First-principles data

[optB86b-vdW] orthorhombic Hf₄Sr₃BaO₁₂ [Amm2, orthorhombic] (remark: doubtful): hole effective mass m_h* harmonically averaged over directions = 1.955 mₑ
[PBEsol+DMFT] orthorhombic Co₂FeTi₂ [Immm, orthorhombic], +2% uniaxial strain along [001], other dimensions held: highest long-lived on-site d-electron moment in the paramagnetic (PM) phase = 1.122 Bohr magnetons, maximum short-time (τ = 0) d-shell moment = 2.040 Bohr magnetons, effective mass enhancement = 1.951
[DFT (PBEsol)] orthorhombic Sr₄O₂TeSe [Amm2, orthorhombic]: strong-absorption onset (α = 10 μm⁻¹) = 2.780 eV, R(589 nm) = 20.28 %, n at 589 nm = 2.637, optical extinction coefficient at a wavelength of 589 nm = 0.071, n at 193 nm = 1.481, optical extinction coefficient at a wavelength of 193 nm = 1.617
[PET-MAD-S 1.6 (machine-learned potential)] monoclinic BaSb₃ [P2₁/c, monoclinic], -3.6% biaxial strain in the (001) plane: average volume per atom = 35.8 Å^3/atom
[DFT (r2SCAN)] YCuSTe [P21/c]: average volume per atom = 21.7 Å^3/atom
[WC] trigonal Ga₃PAs₂ [P3̄m1, trigonal], on the lattice of In3PAs2: DOS within ~0.2 eV of E_F = 0.644 states/eV per atom
[OFR2] Si2S3 [R-3], on the lattice of Ge2S3: theoretical min. direct gap = 0.589 eV
[DFT (PBEsol)] orthorhombic Al₃GaMn [Imma, orthorhombic], +1.5% biaxial strain in the (001) plane, other dimensions held (remark: doubtful): strain energy per atom = 5.457 meV atom⁻¹